First-principles data

crystal, symmetry, system, theory, remark, result
corundum (alumina), -, "Mo_Al center, charge +2, spin 1/2, about C1 symmetry, nucleus: Mo with 6 O at 1.81 to 2.02 Å, part of the defect and with the most spin", PBEsol on HSE06 geometries, not checked against measurements, quadrupole coupling eQVzz/h of ⁹⁵Mo -6.57 MHz
zinc-blende GaP, F-43m, "interstitial Li, in the growth that favours it most, with chemical potentials relative to the elements of -0.82 eV for Li", r2SCAN with HSE06 band edges, a lower state may be missing; not checked against measurements, formation energy with Fermi level at valence band top (charge +1) -0.39 eV; formation energy with Fermi level in mid gap 0.74 eV
fourth transition state in the aqueous cleavage of the Ge-O bond of Ge(OH)F2-OSiH3 (a cluster model of SiGe's oxide) by OH⁻, -, "3 further explicit waters, etchant at 1 mol/L, associative path; at this point: 2 H transfers", B3LYP-D4/C-PCM, -, Ge-O distance (bond to the leaving group) 1.992 Å; magnitude of the imaginary frequency 581 cm-1
a-In–Ga–Zn–O with cation ratio In:Ga:Zn = 1:2:1, -, "In atom (bonded to 5 O; 3.59 Å from the defect) at an O vacancy (charge 0; the missing O was bonded to 2 Ga and 1 Zn; nearest metals Ga at 1.6 Å, Ga at 1.9 Å, Zn at 2.6 Å, Ga at 3.0 Å and Ga at 3.1 Å)", r2SCAN, not checked against measurements; a learned potential made the glass; with the core hole its sign may differ, initial-state In 1s binding-energy shift (relative to its element's mean in the defect-free film) -0.38 eV; initial-state In 1s binding-energy shift (relative to the same atom without the defect) 0.04 eV
2H-aluminum nitride, -, "Au_Al center, charge +2, spin 1, about C3v symmetry, nucleus: Al with 4 N at 1.86 to 1.92 Å, 1.92 Å from the atom with the most spin, mean of 3 alike", HSE06, the isotropic part lacks core polarization, principal ²⁷Al hyperfine value (smallest in size) -6.05 MHz; principal ²⁷Al hyperfine value (middle in size) -6.57 MHz; principal ²⁷Al hyperfine value (largest in size) -6.86 MHz
2H-WS₂ (P63/mmc) substitutionally doped with iodine to 7.7×10²⁰ cm⁻³ (2.08% of the sulfur sites), -, "neutral dopants periodically arranged in the layered bulk, cell fixed to the undoped r2SCAN+rVV10 one, spin-orbit interaction omitted", TASK on r2SCAN+rVV10 geometries, not checked against measurements; its carriers are neither clearly free nor bound, magnetic moment per dopant 0.23 μB; magnetic moment on I 0.01 μB; magnetic moment on I's neighbors 0.16 μB
"splitting of surface-bound SiHI₂ into surface-bound SiHI and one iodine adatom on the silicon/titanium-terminated (131) face of C54 TiSi₂ (a-axis shortest, c-axis longest)", -, -, r2SCAN+rVV10//rev-vdW-DF2, the same calculation in rev-vdW-DF2 missed its lab check, activation barrier from the adsorbed reactant 0.07 eV
adsorbed Re cluster of size n = 2 on Co(0001), -, lowest-energy flat-lying configuration, RPBE, -, shortest Re-Re distance within the cluster 2.30 Å; shortest distance to a surface Co atom 2.29 Å; net Bader charge on the cluster -0.02 e; net Hirshfeld spin moment on the cluster 0.4 μB; adhesion energy against the free cluster frozen in this shape (positive if bound) 6.35 eV
amorphous oxide of In and Ga in the atomic ratio 1:1, -, "H atom (neighbours Ga at 1.63 Å (which has 2 O), In at 2.14 Å (5 O), In at 2.43 Å (5 O); nearest O at 2.57 and 2.63 Å) at an O vacancy holding one H (charge 0; as H on metal; the missing O was bonded to 3 In and 1 Ga; nearest metals Ga at 1.7 Å, In at 2.2 Å, In at 2.7 Å, In at 2.8 Å and Ga at 3.5 Å)", r2SCAN, not checked against measurements; a learned potential made the glass; this form is never the stable one in HSE06, isotropic ¹H hyperfine coupling 138 MHz; principal ¹H hyperfine value (smallest in size) 133 MHz; principal ¹H hyperfine value (middle in size) 135 MHz; principal ¹H hyperfine value (largest in size) 144 MHz
"dissociation of adsorbed SiH₂I₂ into adsorbed SiHI₂ and H on the Cl-covered, Si-terminated CoSi₂(111) surface (9.0 Cl nm⁻²)", -, simulation cell of 1.12 nm² in the surface plane, RPBE//rev-vdW-DF2, "the surface itself rearranges; the layer rearranges into a higher form than its reference, and a lower one may exist; may include a further rebuilding of the surface", reverse activation barrier from the separately adsorbed products 0.29 eV; energy of the transition state relative to the gas-phase reactant 3.39 eV
an extra Ge atom in amorphous SiO2 with one OH group to six Si, -, mean over cells' lowest sites, r2SCAN+rVV10 on r2SCAN geometries, not checked against measurements; the glass is a bond-switching model, transition level above valence band (+2/0) 2.16 eV
diffusion of the interstitial Cu along the Σ17 (410)[001] symmetric tilt grain boundary in rock-salt TiN, -, -, PBEsol, not checked against measurements; a path might leave an antisite behind; not relaxed in its magnetic state, "migration barrier (along [1-40]) 5.47 eV; migration barrier in the easiest direction minus the bulk's -0.66 eV; migration barrier in the easiest direction minus the bulk's, plus the segregation energy -7.90 eV"
a-In–Ga–Zn–O with cation ratio In:Ga:Zn = 10:1:1, -, "In atom (bonded to 6 O at 2.11 to 2.33 Å), defect-free quenched configuration #7", r2SCAN, "such values missed their lab check, which had only other elements; a learned potential made the glass", quadrupole coupling C_Q of ¹¹⁵In 59 MHz; field-gradient asymmetry η 0.42
"monoclinic HfO₂ (P21/c) alloyed with Y and V at 9.38% and 9.38% of the metal sites, respectively", -, "σ = 0, single SQS configuration, Hf₂₆Y₃V₃O₆₄", r2SCAN+rVV10, -, mean Bader charge of Y 2.23 e; mean Bader charge of Hf 2.72 e; mean Bader charge of V 2.37 e; mean Bader charge of O -1.32 e
one Co adatom on unpassivated Ge(100) with buckled Ge–Ge dimers in a p(2×2) arrangement, -, incl. any reaction with the surface, HSE06+D3(BJ)//r2SCAN+rVV10, "the same calculation in r2SCAN+rVV10 missed its lab check; may include a change of the surface itself; an atom lies within the surface; it reacts with the surface, and a lower structure may well be missing", binding energy against the free atom (positive if bound) 3.12 eV
Ga on Ti's site in amorphous Ti38B25N37, -, mean over sites, PBEsol on r2SCAN geometries, not checked against measurements; a learned potential made the glass; sites were chosen for an easy hop of the host's atom, binding energy to a neighbouring Ti vacancy (positive if they attract) 0.02 eV
amorphous InGaZnO₄ with a surface OH density of 6.9 nm⁻², -, "band of the O-H stretch of OH bonded to Ga (one mode per cell) at the reacting site after the step O-SiH3* + H2O → O-SiH2(OH)* + H2 (earlier: SiH3(NiPr2) binds at O-H and loses NiPr2 as HNiPr2), lateral cell size 1.2 nm²", rev-vdW-DF2, "one small patch, and a learned potential made the glass; the product may have lower forms", mean length of the stretching bonds 0.973 Å
silver, Fm3̄m, "1/2⟨110⟩ 60° dislocation, b = 1/2⟨110⟩, line direction ⟨110⟩, slip plane (111), periodic dislocation dipole, core separation 25 Å", PBEsol, not checked against measurements, excess volume per unit length 2.4 Å³/Å
SiH₃N(CH₃)₂ adsorbed on Si-terminated TaSi₂(101̄2) precovered with 7.9 Cl per nm², -, simulation cell of 1.53 nm² in the surface plane, optB88-vdW//rev-vdW-DF2, "the same calculation in rev-vdW-DF2 missed its lab check on clean surfaces; the surface itself rearranges; the layer rearranges into a higher form than its reference, and a lower one may exist; an adsorbed state may be short-lived; it may split as it lands; the layer has a lower arrangement that the search missed; may include a further rebuilding of the surface", adsorption energy (negative if bound) -0.60 eV; change in adsorption energy from the clean surface (positive if weaker) 0.88 eV
F-43m ZnTe containing 5.6×10²⁰ cm⁻³ of Ga_Zn defects (3.12% of Zn sites), -, "periodic doping, neutral charge state, lattice vectors held at pristine r2SCAN+rVV10 values, SOC off", r2SCAN, not checked against measurements; its carriers are neither clearly free nor bound, computed mean energy of the majority-spin impurity band in the gap (above the valence band edge) 1.58 eV; computed bottom of the majority-spin impurity band in the gap (above the valence band edge) 1.25 eV; computed top of the majority-spin impurity band in the gap (above the valence band edge) 1.66 eV; filling of the majority-spin impurity band in the gap 97 %; share on Ga of the majority-spin impurity band in the gap 30 %; share on Ga's neighbors of the majority-spin impurity band in the gap 49 %
the transition state of the gas-phase protolysis Sc(Me-amd)Cp2 + HCOOH → Sc(Me-amd)(HCOO)Cp + CpH, -, "singlet path; Me-amd: N,N'-dimethylacetamidinate", ωB97X-D3(BJ), -, Sc-C distance (breaking bond) 2.47 Å; Sc-C Mayer bond order (breaking bond) 0.66; H-O distance (breaking bond) 1.24 Å; H-O Mayer bond order (breaking bond) 0.45; Sc-O distance (forming bond) 2.11 Å; Sc-O Mayer bond order (forming bond) 0.39
bare (010) surface of β-Ga₂O₃, -, "band of the symmetric Mo-O stretch of O bonded to Ga and Mo (mixed with the Ga-O stretch of O bonded to Ga and Mo; one mode per cell) at the reacting site after the step MoO2Cl2 → MoO2Cl* + Cl*, lateral cell size 1.4 nm²", rev-vdW-DF2, "other bonds also changed, which the equation doesn't show; the product may have lower forms", mean length of the stretching bonds 1.810 Å
tungsten, Pm3̄n, "vacancy-mediated migration of La, substituting for W, as a complex with a vacant W site", RPBE on r2SCAN geometries, not checked against measurements, migration barrier (along [010]) 5.18 eV; upper bound on the migration barrier (in all three dimensions) 5.73 eV; top of the highest hop in which the guest moves (above the lowest guest-vacancy pair) 5.18 eV; solute-vacancy binding energy (positive if they attract) 3.72 eV
H-elimination step cyclo[CH₂CH₂CHCHCH₂CHCHCH]* → cyclo[CCH₂CH₂CHCHCHCH₂CH]* + H* on an Ir(100) slab, -, -, harmonic transition-state theory on r2SCAN+rVV10//rev-vdW-DF2, the same calculation in rev-vdW-DF2 missed its lab check on barriers, "log10 of the forward rate constant in s⁻¹ (200 °C) 9.2; log10 of the forward rate constant in s⁻¹ (300 °C) 9.9; log10 of the forward rate constant in s⁻¹ (400 °C) 10.4; log10 of the backward rate constant in s⁻¹ (300 °C, per site at unit coverages) 6.6"